First-principles data

CsKNa₂Te₂ (cesium potassium sodium telluride) (P-3m1, No. 164), (10-10) facet, 13.9 Å thick layer | HSE12 | calculated smallest direct gap: 2.209 eV